Computed values

We ran DFT (PBEsol) on the (11-20) surface plane of Ga2CS (R3m) (slab thickness = 5.3 Å) and found that its E_surf is 1.24 J/m².
When neutral antisite Y on the Mg sublattice (site 1 of 2) in Mg2Y Laves phase (36-atom simulation cell, Y-rich chemical potentials) is calculated with optB88-vdW (remark: doubtful: it includes the strain energy of another functional's geometry), the formation enthalpy is 0.18 eV.
When neutral interstitial C in AuCrS2 (R-3m) (vs. pure elements, 32 atoms/cell) is calculated with DFT (PBEsol), the formation enthalpy is 3.42 eV.
We ran DFT (PBEsol) on the (010) surface plane of C54 titanium disilicide (slab thickness = 12.3 Å) and found that its work function is 4.64 eV. In experiments on TiSi2 (Fddd), the work function is 4 eV.
When the (101) surface of beta-MoGe2 (I4/mmm) (15.5 Å film) is calculated with DFT (PBE), the work function is 4.78 eV.
We ran DFT (PBE) on As substituting for Se in Y2CdSe4 (I41/amd) (1 in 16) and found that its computed maximum gap around the Fermi energy is 0.263 eV and its computed electronic gap between occupied and empty levels is 0.000 eV.
When a neutral Lu vacancy in LuRu2Si2 (I4/mmm) (25-atom cell) is calculated with DFT (PBE), the mean radial shift ⟨Δr⟩ of the defect's first neighbours (negative if inward) is 0.002 Å and the maximum change in position of a host atom is 0.023 Å.
We ran DFT (LDA) on the (001) surface plane of Ti2N (dititanium nitride) (I41/amd) (slab thickness = 8.7 Å) and found that its E_surf is 2.32 J/m².
We ran DFT (LDA) on YAl2Ge2 (P-3m1) and found that its density of states N(E) averaged over approximately EF ± 0.2 eV is 0.305 states/eV per atom.
We ran DFT (r2SCAN) on neutral antisite Nb on the Mo sublattice in TiNb2MoN4 (P3m1) (32-atom host supercell) and found that its mean radial shift ⟨Δr⟩ of the defect's first neighbours (negative if inward) is 0.007 Å and its maximum change in position of a host atom is 0.018 Å.
We ran DFT (PBEsol) on ordered Al0.5InGa0.5O3 (R3) and found that its mean high-frequency relative permittivity is 4.445, its mean long-wavelength refractive index is 2.108 and its ne − no is -0.062.
We ran PET-OMAD-S (machine-learned potential) on the (110) surface plane of bcc molybdenum (slab thickness = 6.7 Å) and found that its E_surf is 3.07 J/m². As measured, Mo (bcc, Im-3m) has a mean surface energy of 2.2 J/m².